Relaxed structures from a DFT study of an adlayer of EtCp on Al-terminated Ni2Al3(10-11)

They can include metastable forms and reference structures, such as a clean host or a free molecule. Learned potentials proposed many of the starting structures, and made any amorphous part.

A slab (Al96C21H27Ni48), relaxed in rev-vdW-DF2 with the first 80 atoms held:
192
Lattice="14.4624 0 0 -5.5086 13.3723 0 0 0 30" pbc="T T F"
Al 3.022 0.398 6
Al 11.372 2.069 6
Al 5.26 3.741 6
Al -0.852 5.412 6
Al 7.498 7.084 6
Al 1.386 8.755 6
Al 9.737 10.427 6
Al 3.625 12.099 6
Al 5.679 1.039 6.107
Al 8.526 1.554 6.054
Al -0.432 2.711 6.107
Al 2.414 3.226 6.054
Al 7.918 4.382 6.107
Al 10.764 4.897 6.054
Al 1.806 6.054 6.107
Al 4.652 6.569 6.054
Al 10.156 7.725 6.107
Al -1.46 8.24 6.054
Al 4.044 9.397 6.107
Al 6.891 9.912 6.054
Al -2.068 11.068 6.107
Al 0.779 11.583 6.054
Al 6.283 12.74 6.107
Al -5.333 13.255 6.054
Ni 1.365 1.507 7.418
Ni 9.716 3.178 7.418
Ni 3.604 4.85 7.418
Ni -2.508 6.521 7.418
Ni 5.842 8.193 7.418
Ni -0.27 9.864 7.418
Ni 8.081 11.536 7.418
Ni 1.969 13.207 7.418
Ni 10.133 0.478 7.528
Ni 4.022 2.149 7.528
Ni 12.372 3.821 7.528
Ni 6.26 5.492 7.528
Ni 0.148 7.164 7.528
Ni 8.498 8.835 7.528
Ni 2.386 10.507 7.528
Ni -3.725 12.178 7.528
Al 5.819 0.945 8.839
Al -0.292 2.617 8.839
Al 8.058 4.288 8.839
Al 1.946 5.96 8.839
Al 10.296 7.631 8.839
Al 4.184 9.303 8.839
Al -1.928 10.974 8.839
Al 6.423 12.646 8.839
Al 2.973 0.43 8.892
Al 8.477 1.587 8.946
Al 11.324 2.102 8.892
Al 2.365 3.258 8.946
Al 5.212 3.773 8.892
Al 10.716 4.929 8.946
Al -0.9 5.445 8.892
Al 4.604 6.601 8.946
Al 7.45 7.116 8.892
Al -1.508 8.273 8.946
Al 1.338 8.788 8.892
Al 6.843 9.944 8.946
Al 9.689 10.459 8.892
Al 0.73 11.616 8.946
Al 3.577 12.131 8.892
Al -5.381 13.287 8.946
Ni 10.275 0.383 10.257
Ni 4.163 2.054 10.257
Ni 12.514 3.726 10.257
Ni 6.402 5.397 10.257
Ni 0.29 7.069 10.257
Ni 8.64 8.74 10.257
Ni 2.529 10.412 10.257
Ni -3.583 12.083 10.257
Ni 12.932 1.025 10.366
Ni 6.82 2.696 10.366
Ni 0.708 4.368 10.366
Ni 9.058 6.04 10.366
Ni 2.946 7.711 10.366
Ni -3.166 9.383 10.366
Ni 5.185 11.054 10.366
Ni -0.927 12.726 10.366
Al 8.605 1.525 11.641
Al 2.466 3.145 11.634
Al 4.741 6.533 11.649
Al -1.381 8.202 11.629
Al 6.948 9.855 11.63
Al 5.782 0.978 11.742
Al 5.144 3.809 11.741
Al 10.849 4.826 11.684
Al -0.941 5.505 11.731
Al 1.916 5.97 11.686
Al 10.26 7.669 11.743
Al 4.138 9.341 11.743
Al 9.615 10.492 11.71
Al 0.866 11.51 11.675
Al 3.521 12.172 11.729
Al 6.375 12.677 11.723
Al -5.228 13.215 11.673
Al 2.953 0.454 11.807
Al 11.283 2.116 11.806
Al -0.352 2.661 11.773
Al 7.995 4.322 11.776
Al 7.417 7.144 11.812
Al 1.298 8.798 11.762
Al -1.992 11.005 11.776
Ni 13.085 0.921 13.127
Ni 9.205 5.954 13.136
Ni -0.769 12.612 13.134
Ni 1.295 1.53 13.231
Ni 6.998 2.57 13.24
Ni 9.653 3.247 13.236
Ni 0.891 4.235 13.21
Ni 3.477 4.932 13.208
Ni -2.608 6.572 13.232
Ni 3.104 7.597 13.178
Ni -2.95 9.244 13.227
Ni -0.31 9.911 13.23
Ni 5.377 10.943 13.2
Ni 7.985 11.627 13.197
Ni 1.86 13.244 13.235
Ni 5.755 8.25 13.264
Al -1.088 7.966 14.344
Al 7.256 9.725 14.346
Al 9.833 10.559 14.334
Al 8.852 1.341 14.358
Al 2.737 3.003 14.364
Al 5.284 3.791 14.407
Al -0.991 5.199 14.358
Al 1.615 6.148 14.41
Al 4.862 6.401 14.422
Al 1.467 8.85 14.449
Al 3.597 12.055 14.377
Al 4.064 9.411 14.524
Al 2.948 0.285 14.575
Al 5.654 1.039 14.573
Al 11.443 2.194 14.571
Al 8.009 4.312 14.645
Al 10.841 4.852 14.597
Al 7.468 7.05 14.588
Al 10.146 7.758 14.575
Al -1.952 10.969 14.645
Al 0.895 11.515 14.598
Al 6.265 12.781 14.553
Al -5.237 13.162 14.577
Al -0.293 2.603 14.654
C 12.105 1.603 16.437
C 8.199 6.622 16.447
C -1.775 13.246 16.437
C 13.645 1.903 16.511
C 8.458 5.076 16.507
C -1.476 11.704 16.502
C 12.004 0.058 16.552
C 5.129 0.545 16.564
C 9.604 7.268 16.569
H 8.005 0.373 16.808
C -0.183 0.564 16.781
C 9.934 4.958 16.79
H -2.011 7.095 16.823
H 7.669 10.825 16.801
C 0.004 11.618 16.783
C 10.516 6.209 16.976
C 0.552 12.884 16.981
C 7.805 12.95 16.964
H 5.18 1.486 17.13
H 9.675 8.199 17.15
H 5.643 13.027 17.116
H 0.841 0.467 17.152
H 10.39 4.032 17.153
H -1.59 4.611 17.169
H 0.472 10.708 17.167
H -4.329 11.288 17.154
H 3.079 0.183 17.274
H 11.563 2.092 17.268
H -0.553 2.629 17.297
H 7.86 4.567 17.282
H 7.532 6.953 17.263
H -2.052 11.187 17.288
H 2.919 11.288 17.298
C 8.009 11.584 17.54
C -2.598 6.502 17.557
C 1.893 13.199 17.566
C -1.784 5.296 18.011
C 9.425 11.252 17.998
C 2.693 12.013 18.097
H 7.233 0.566 18.371
H -0.811 5.613 18.412
H -2.762 7.195 18.403
H 9.466 10.24 18.428
H 7.299 11.485 18.382
H 3.65 12.353 18.52
H 12.153 4.727 18.792
H -4.685 11.961 18.762
H 2.143 11.481 18.888

A slab (Al96C28H36Ni48), relaxed in rev-vdW-DF2 with the first 80 atoms held:
208
Lattice="14.4624 0 0 -5.5086 13.3723 0 0 0 30" pbc="T T F"
Al 3.022 0.398 6
Al 11.372 2.069 6
Al 5.26 3.741 6
Al -0.852 5.412 6
Al 7.498 7.084 6
Al 1.386 8.755 6
Al 9.737 10.427 6
Al 3.625 12.099 6
Al 5.679 1.039 6.107
Al 8.526 1.554 6.054
Al -0.432 2.711 6.107
Al 2.414 3.226 6.054
Al 7.918 4.382 6.107
Al 10.764 4.897 6.054
Al 1.806 6.054 6.107
Al 4.652 6.569 6.054
Al 10.156 7.725 6.107
Al -1.46 8.24 6.054
Al 4.044 9.397 6.107
Al 6.891 9.912 6.054
Al -2.068 11.068 6.107
Al 0.779 11.583 6.054
Al 6.283 12.74 6.107
Al -5.333 13.255 6.054
Ni 1.365 1.507 7.418
Ni 9.716 3.178 7.418
Ni 3.604 4.85 7.418
Ni -2.508 6.521 7.418
Ni 5.842 8.193 7.418
Ni -0.27 9.864 7.418
Ni 8.081 11.536 7.418
Ni 1.969 13.207 7.418
Ni 10.133 0.478 7.528
Ni 4.022 2.149 7.528
Ni 12.372 3.821 7.528
Ni 6.26 5.492 7.528
Ni 0.148 7.164 7.528
Ni 8.498 8.835 7.528
Ni 2.386 10.507 7.528
Ni -3.725 12.178 7.528
Al 5.819 0.945 8.839
Al -0.292 2.617 8.839
Al 8.058 4.288 8.839
Al 1.946 5.96 8.839
Al 10.296 7.631 8.839
Al 4.184 9.303 8.839
Al -1.928 10.974 8.839
Al 6.423 12.646 8.839
Al 2.973 0.43 8.892
Al 8.477 1.587 8.946
Al 11.324 2.102 8.892
Al 2.365 3.258 8.946
Al 5.212 3.773 8.892
Al 10.716 4.929 8.946
Al -0.9 5.445 8.892
Al 4.604 6.601 8.946
Al 7.45 7.116 8.892
Al -1.508 8.273 8.946
Al 1.338 8.788 8.892
Al 6.843 9.944 8.946
Al 9.689 10.459 8.892
Al 0.73 11.616 8.946
Al 3.577 12.131 8.892
Al -5.381 13.287 8.946
Ni 10.275 0.383 10.257
Ni 4.163 2.054 10.257
Ni 12.514 3.726 10.257
Ni 6.402 5.397 10.257
Ni 0.29 7.069 10.257
Ni 8.64 8.74 10.257
Ni 2.529 10.412 10.257
Ni -3.583 12.083 10.257
Ni 12.932 1.025 10.366
Ni 6.82 2.696 10.366
Ni 0.708 4.368 10.366
Ni 9.058 6.04 10.366
Ni 2.946 7.711 10.366
Ni -3.166 9.383 10.366
Ni 5.185 11.054 10.366
Ni -0.927 12.726 10.366
Al 8.577 1.489 11.628
Al 4.732 6.551 11.623
Al -1.409 8.175 11.628
Al -5.253 13.237 11.623
Al 11.248 2.129 11.721
Al 2.493 3.142 11.69
Al 5.153 3.836 11.716
Al 8.01 4.311 11.729
Al 10.867 4.852 11.676
Al 1.913 5.99 11.715
Al 1.262 8.816 11.721
Al 6.97 9.828 11.69
Al 9.63 10.522 11.716
Al -1.975 10.997 11.729
Al 0.882 11.538 11.676
Al 6.391 12.676 11.715
Al 2.934 0.44 11.798
Al 5.763 0.995 11.779
Al -0.363 2.654 11.781
Al -0.927 5.477 11.799
Al 7.411 7.126 11.798
Al 10.239 7.681 11.779
Al 4.113 9.34 11.781
Al 3.55 12.163 11.799
Ni 0.853 4.274 13.127
Ni 9.209 5.936 13.125
Ni 5.33 10.96 13.127
Ni -0.776 12.623 13.125
Ni 13.122 0.891 13.213
Ni 1.306 1.563 13.223
Ni 7.015 2.57 13.214
Ni 9.618 3.267 13.206
Ni 3.473 4.906 13.212
Ni -2.582 6.547 13.234
Ni 3.136 7.577 13.212
Ni 5.782 8.249 13.223
Ni -2.971 9.256 13.215
Ni -0.368 9.954 13.206
Ni 7.95 11.592 13.212
Ni 1.895 13.233 13.233
Al 8.894 1.331 14.328
Al 11.46 2.205 14.346
Al 5.148 3.59 14.339
Al 5.012 6.3 14.307
Al -1.092 8.017 14.328
Al 1.474 8.891 14.346
Al 9.625 10.276 14.339
Al -4.973 12.986 14.307
Al 3.09 0.517 14.55
Al 7.858 4.416 14.55
Al 1.74 6.094 14.526
Al 7.566 7.203 14.55
Al 6.217 12.78 14.526
Al 5.817 0.966 14.65
Al 2.495 3.18 14.615
Al 10.851 4.812 14.579
Al -0.926 5.301 14.561
Al 10.294 7.651 14.65
Al 6.972 9.865 14.615
Al -2.127 11.103 14.55
Al 0.865 11.499 14.579
Al 3.551 11.987 14.561
Al -0.313 2.6 14.66
Al 4.164 9.286 14.66
C -0.172 4.91 16.449
C 8.205 6.642 16.421
C 4.305 11.595 16.449
C -1.779 13.329 16.421
C 5.263 0.276 16.509
C 0.196 3.384 16.492
C 8.115 5.095 16.538
C 9.739 6.96 16.509
C 4.672 10.07 16.492
C -1.869 11.783 16.538
C 1.724 3.368 16.641
C 6.2 10.054 16.641
C 1.155 5.632 16.662
C 5.631 12.318 16.663
H 13.77 0.344 16.799
H 9.343 2.504 16.783
C 10.381 5.634 16.801
H 3.786 7.031 16.796
H -0.64 9.192 16.784
C 0.397 12.322 16.801
H 4.284 4.508 16.886
H 8.76 11.193 16.886
C 9.431 4.631 16.96
C 2.162 4.691 16.961
C -0.553 11.319 16.96
C 6.639 11.376 16.961
H 2.208 2.522 17.144
H 7.27 4.694 17.119
H 1.185 6.641 17.082
H 6.684 9.207 17.144
H -2.714 11.382 17.119
H 5.662 13.327 17.083
H 3.172 0.447 17.24
H 11.79 2.997 17.2
H -0.897 5.187 17.236
H 11.407 5.545 17.167
H 7.647 7.131 17.241
H 1.806 9.685 17.202
H 3.58 11.873 17.235
H 1.423 12.232 17.167
H 5.51 1.024 17.282
H -0.292 2.868 17.338
H 9.986 7.709 17.282
H 4.185 9.553 17.338
C 9.65 3.266 17.533
C 3.517 4.986 17.53
C -0.334 9.954 17.534
C 7.994 11.671 17.53
C 3.86 6.459 17.738
C 8.336 13.144 17.739
C 11.06 2.959 18.026
C 1.076 9.647 18.027
H 4.888 6.571 18.113
H -5.097 13.255 18.113
H 8.923 3.149 18.359
H -1.062 9.837 18.36
H 13.167 0.247 18.464
H 11.104 1.952 18.468
H 3.583 4.443 18.492
H 3.181 6.936 18.461
H 1.12 8.641 18.47
H 8.06 11.128 18.492
H 11.384 3.679 18.793
H 1.399 10.367 18.794

A slab (Al96C28H36Ni48), relaxed in rev-vdW-DF2 with the first 80 atoms held:
208
Lattice="14.4624 0 0 -5.5086 13.3723 0 0 0 30" pbc="T T F"
Al 3.022 0.398 6
Al 11.372 2.069 6
Al 5.26 3.741 6
Al -0.852 5.412 6
Al 7.498 7.084 6
Al 1.386 8.755 6
Al 9.737 10.427 6
Al 3.625 12.099 6
Al 5.679 1.039 6.107
Al 8.526 1.554 6.054
Al -0.432 2.711 6.107
Al 2.414 3.226 6.054
Al 7.918 4.382 6.107
Al 10.764 4.897 6.054
Al 1.806 6.054 6.107
Al 4.652 6.569 6.054
Al 10.156 7.725 6.107
Al -1.46 8.24 6.054
Al 4.044 9.397 6.107
Al 6.891 9.912 6.054
Al -2.068 11.068 6.107
Al 0.779 11.583 6.054
Al 6.283 12.74 6.107
Al -5.333 13.255 6.054
Ni 1.365 1.507 7.418
Ni 9.716 3.178 7.418
Ni 3.604 4.85 7.418
Ni -2.508 6.521 7.418
Ni 5.842 8.193 7.418
Ni -0.27 9.864 7.418
Ni 8.081 11.536 7.418
Ni 1.969 13.207 7.418
Ni 10.133 0.478 7.528
Ni 4.022 2.149 7.528
Ni 12.372 3.821 7.528
Ni 6.26 5.492 7.528
Ni 0.148 7.164 7.528
Ni 8.498 8.835 7.528
Ni 2.386 10.507 7.528
Ni -3.725 12.178 7.528
Al 5.819 0.945 8.839
Al -0.292 2.617 8.839
Al 8.058 4.288 8.839
Al 1.946 5.96 8.839
Al 10.296 7.631 8.839
Al 4.184 9.303 8.839
Al -1.928 10.974 8.839
Al 6.423 12.646 8.839
Al 2.973 0.43 8.892
Al 8.477 1.587 8.946
Al 11.324 2.102 8.892
Al 2.365 3.258 8.946
Al 5.212 3.773 8.892
Al 10.716 4.929 8.946
Al -0.9 5.445 8.892
Al 4.604 6.601 8.946
Al 7.45 7.116 8.892
Al -1.508 8.273 8.946
Al 1.338 8.788 8.892
Al 6.843 9.944 8.946
Al 9.689 10.459 8.892
Al 0.73 11.616 8.946
Al 3.577 12.131 8.892
Al -5.381 13.287 8.946
Ni 10.275 0.383 10.257
Ni 4.163 2.054 10.257
Ni 12.514 3.726 10.257
Ni 6.402 5.397 10.257
Ni 0.29 7.069 10.257
Ni 8.64 8.74 10.257
Ni 2.529 10.412 10.257
Ni -3.583 12.083 10.257
Ni 12.932 1.025 10.366
Ni 6.82 2.696 10.366
Ni 0.708 4.368 10.366
Ni 9.058 6.04 10.366
Ni 2.946 7.711 10.366
Ni -3.166 9.383 10.366
Ni 5.185 11.054 10.366
Ni -0.927 12.726 10.366
Al 8.574 1.487 11.626
Al 4.733 6.549 11.626
Al -1.411 8.173 11.626
Al -5.253 13.235 11.626
Al 11.244 2.133 11.712
Al 2.491 3.147 11.676
Al 5.152 3.835 11.712
Al 8.009 4.312 11.726
Al 10.867 4.856 11.676
Al 1.905 5.997 11.726
Al 1.258 8.819 11.712
Al 6.968 9.833 11.676
Al 9.629 10.521 11.711
Al -1.977 10.998 11.726
Al 0.881 11.542 11.676
Al 6.383 12.683 11.726
Al 2.935 0.442 11.8
Al 5.76 0.997 11.779
Al -0.363 2.652 11.779
Al -0.926 5.476 11.801
Al 7.412 7.128 11.8
Al 10.237 7.683 11.779
Al 4.114 9.338 11.779
Al 3.551 12.162 11.801
Ni 0.855 4.271 13.125
Ni 9.204 5.941 13.125
Ni 5.332 10.957 13.125
Ni -0.781 12.627 13.125
Ni 13.125 0.89 13.218
Ni 1.311 1.567 13.227
Ni 7.018 2.569 13.218
Ni 9.614 3.27 13.201
Ni 3.48 4.909 13.201
Ni -2.584 6.549 13.228
Ni 3.139 7.577 13.217
Ni 5.787 8.253 13.227
Ni -2.968 9.255 13.218
Ni -0.371 9.956 13.201
Ni 7.957 11.595 13.201
Ni 1.893 13.235 13.227
Al 8.902 1.326 14.322
Al 11.466 2.219 14.334
Al 5.158 3.597 14.334
Al 5.006 6.308 14.322
Al -1.083 8.012 14.321
Al 1.48 8.905 14.334
Al 9.634 10.283 14.333
Al -4.979 12.993 14.321
Al 7.858 4.42 14.546
Al 1.748 6.095 14.545
Al -2.127 11.106 14.545
Al 6.225 12.781 14.545
Al 3.093 0.524 14.563
Al 2.518 3.185 14.577
Al 10.842 4.817 14.577
Al -0.942 5.298 14.564
Al 7.57 7.21 14.564
Al 6.994 9.871 14.578
Al 0.856 11.503 14.577
Al 3.535 11.984 14.564
Al 5.824 0.963 14.653
Al -0.307 2.606 14.653
Al 10.301 7.649 14.653
Al 4.17 9.292 14.653
C -0.165 4.914 16.43
C 8.22 6.639 16.429
C 4.312 11.6 16.43
C -1.765 13.325 16.429
C 5.282 0.249 16.508
C 0.147 3.378 16.508
C 8.111 5.094 16.54
C 1.221 5.604 16.54
C 9.759 6.936 16.508
C 4.625 10.064 16.507
C -1.874 11.78 16.54
C 5.698 12.29 16.541
H 9.29 2.485 16.771
C 1.627 3.309 16.778
H 4.083 5.509 16.769
C 10.387 5.595 16.779
H -0.695 9.171 16.769
C 6.105 9.996 16.777
H 8.559 12.197 16.77
C 0.402 12.28 16.778
C 2.168 4.58 16.952
C 9.419 4.609 16.953
C -0.567 11.295 16.952
C 6.645 11.268 16.952
H 2.112 2.401 17.149
H 7.259 4.696 17.108
H 11.411 5.493 17.15
H 1.264 6.544 17.108
H 6.59 9.089 17.148
H -2.728 11.383 17.108
H 1.426 12.177 17.149
H 5.74 13.231 17.107
H 11.748 2.945 17.161
H 4.594 3.062 17.161
H 1.762 9.632 17.162
H 9.073 9.751 17.16
H 3.199 0.442 17.259
H 5.546 0.973 17.298
H -0.421 2.858 17.298
H -0.825 5.23 17.259
H 7.676 7.128 17.259
H 10.022 7.661 17.298
H 4.057 9.545 17.298
H 3.652 11.916 17.259
C 9.618 3.239 17.521
C 3.511 4.919 17.52
C -0.368 9.924 17.52
C 7.988 11.607 17.52
C 11.028 2.906 17.995
C 4.356 3.743 17.995
C 1.041 9.592 17.995
C 8.834 10.431 17.994
H 11.065 1.893 18.424
H 8.898 3.132 18.353
H 5.307 4.095 18.422
H 3.336 5.627 18.351
H 1.078 8.578 18.422
H -1.09 9.816 18.351
H 9.785 10.784 18.421
H 7.813 12.315 18.352
H 3.834 3.158 18.767
H 11.371 3.613 18.766
H 8.312 9.845 18.765
H 1.383 10.298 18.768

A slab (Al96C28H36Ni48), relaxed in rev-vdW-DF2 with the first 80 atoms held:
208
Lattice="14.4624 0 0 -5.5086 13.3723 0 0 0 30" pbc="T T F"
Al 3.022 0.398 6
Al 11.372 2.069 6
Al 5.26 3.741 6
Al -0.852 5.412 6
Al 7.498 7.084 6
Al 1.386 8.755 6
Al 9.737 10.427 6
Al 3.625 12.099 6
Al 5.679 1.039 6.107
Al 8.526 1.554 6.054
Al -0.432 2.711 6.107
Al 2.414 3.226 6.054
Al 7.918 4.382 6.107
Al 10.764 4.897 6.054
Al 1.806 6.054 6.107
Al 4.652 6.569 6.054
Al 10.156 7.725 6.107
Al -1.46 8.24 6.054
Al 4.044 9.397 6.107
Al 6.891 9.912 6.054
Al -2.068 11.068 6.107
Al 0.779 11.583 6.054
Al 6.283 12.74 6.107
Al -5.333 13.255 6.054
Ni 1.365 1.507 7.418
Ni 9.716 3.178 7.418
Ni 3.604 4.85 7.418
Ni -2.508 6.521 7.418
Ni 5.842 8.193 7.418
Ni -0.27 9.864 7.418
Ni 8.081 11.536 7.418
Ni 1.969 13.207 7.418
Ni 10.133 0.478 7.528
Ni 4.022 2.149 7.528
Ni 12.372 3.821 7.528
Ni 6.26 5.492 7.528
Ni 0.148 7.164 7.528
Ni 8.498 8.835 7.528
Ni 2.386 10.507 7.528
Ni -3.725 12.178 7.528
Al 5.819 0.945 8.839
Al -0.292 2.617 8.839
Al 8.058 4.288 8.839
Al 1.946 5.96 8.839
Al 10.296 7.631 8.839
Al 4.184 9.303 8.839
Al -1.928 10.974 8.839
Al 6.423 12.646 8.839
Al 2.973 0.43 8.892
Al 8.477 1.587 8.946
Al 11.324 2.102 8.892
Al 2.365 3.258 8.946
Al 5.212 3.773 8.892
Al 10.716 4.929 8.946
Al -0.9 5.445 8.892
Al 4.604 6.601 8.946
Al 7.45 7.116 8.892
Al -1.508 8.273 8.946
Al 1.338 8.788 8.892
Al 6.843 9.944 8.946
Al 9.689 10.459 8.892
Al 0.73 11.616 8.946
Al 3.577 12.131 8.892
Al -5.381 13.287 8.946
Ni 10.275 0.383 10.257
Ni 4.163 2.054 10.257
Ni 12.514 3.726 10.257
Ni 6.402 5.397 10.257
Ni 0.29 7.069 10.257
Ni 8.64 8.74 10.257
Ni 2.529 10.412 10.257
Ni -3.583 12.083 10.257
Ni 12.932 1.025 10.366
Ni 6.82 2.696 10.366
Ni 0.708 4.368 10.366
Ni 9.058 6.04 10.366
Ni 2.946 7.711 10.366
Ni -3.166 9.383 10.366
Ni 5.185 11.054 10.366
Ni -0.927 12.726 10.366
Al 10.844 4.878 11.624
Al 4.702 6.503 11.627
Al 0.858 11.566 11.623
Al -5.284 13.189 11.624
Al 2.896 0.455 11.727
Al 8.61 1.472 11.691
Al 11.271 2.163 11.725
Al -0.327 2.631 11.712
Al 2.522 3.178 11.693
Al 8.031 4.317 11.714
Al 7.374 7.143 11.721
Al -1.379 8.155 11.694
Al 1.28 8.852 11.718
Al 4.137 9.326 11.727
Al 6.995 9.867 11.677
Al -1.958 11.002 11.711
Al 5.749 0.983 11.78
Al 5.186 3.809 11.794
Al -0.941 5.454 11.795
Al 1.885 6.011 11.785
Al 10.227 7.667 11.784
Al 9.662 10.491 11.799
Al 3.537 12.142 11.797
Al 6.366 12.695 11.777
Ni 6.97 2.603 13.123
Ni 0.856 4.265 13.127
Ni -3.021 9.286 13.13
Ni 5.333 10.951 13.124
Ni 13.126 0.894 13.213
Ni 1.264 1.603 13.219
Ni 9.592 3.235 13.217
Ni 3.53 4.878 13.227
Ni 9.249 5.906 13.214
Ni -2.562 6.576 13.23
Ni 3.141 7.592 13.211
Ni 5.744 8.282 13.206
Ni -0.405 9.922 13.214
Ni 8.008 11.564 13.236
Ni -0.74 12.593 13.208
Ni 1.908 13.265 13.223
Al 11.132 4.629 14.309
Al 5.016 6.344 14.325
Al 7.586 7.219 14.348
Al 1.272 8.605 14.341
Al 1.131 11.318 14.308
Al -4.943 13.021 14.309
Al 3.121 0.557 14.352
Al 11.266 1.919 14.351
Al -0.512 2.766 14.512
Al 5.187 3.629 14.542
Al 7.85 4.423 14.52
Al -0.764 5.531 14.542
Al 3.983 9.431 14.547
Al -2.151 11.123 14.513
Al 3.684 12.215 14.548
Al 8.606 1.511 14.622
Al 2.485 3.167 14.632
Al -1.379 8.197 14.629
Al 6.973 9.828 14.58
Al 9.658 10.308 14.558
Al 6.408 12.662 14.644
Al 5.798 0.93 14.66
Al 1.968 5.992 14.673
Al 10.278 7.61 14.668
C 5.925 3.24 16.439
C -0.134 5.01 16.447
C 4.321 11.654 16.419
C 6.3 1.719 16.489
C 1.419 5.22 16.494
C 10.785 8.405 16.497
C -4.071 9.923 16.456
C 4.234 10.108 16.536
C 5.852 11.977 16.509
C 7.83 1.711 16.636
C 1.99 3.796 16.625
C -2.143 8.415 16.626
C -0.329 3.528 16.7
C 7.238 3.969 16.674
C -2.769 10.664 16.695
H 13.795 0.533 16.784
H 9.865 5.392 16.801
H 5.475 7.52 16.781
C 6.498 10.654 16.804
H -0.147 12.121 16.799
H 1.849 1.007 16.894
H 10.377 2.872 16.885
H 0.389 9.613 16.884
C 0.903 2.914 16.965
C 8.256 3.041 16.963
C 5.551 9.648 16.961
C -1.736 9.754 16.964
H -1.271 3.126 17.081
H 7.263 4.986 17.075
H 3.389 9.704 17.114
H -2.752 11.687 17.082
H 8.313 0.873 17.156
H 5.176 3.517 17.203
H 2.934 3.66 17.171
H -0.67 5.616 17.2
H -1.657 7.591 17.167
H 7.917 8.024 17.21
H 9.644 10.185 17.227
H 7.524 10.568 17.17
H 3.76 12.144 17.237
H 5.809 1.203 17.333
H 1.72 5.858 17.345
H 6.094 12.728 17.28
H 10.316 7.885 17.351
C 1.119 1.545 17.534
C 9.609 3.345 17.531
C 5.774 8.283 17.534
C -0.387 10.074 17.53
C -0.128 0.688 17.733
C 9.941 4.82 17.741
C -0.075 11.553 17.742
C 7.183 7.983 18.032
H 10.969 4.939 18.118
H 0.946 11.685 18.13
H -5.37 13.068 18.129
H 13.63 1.154 18.438
H 5.043 8.161 18.355
H 1.642 1.683 18.499
H 9.679 2.801 18.492
H 9.259 5.291 18.465
H 7.23 6.977 18.474
H -0.309 9.529 18.49
H -0.772 12.017 18.457
H 7.5 8.704 18.801
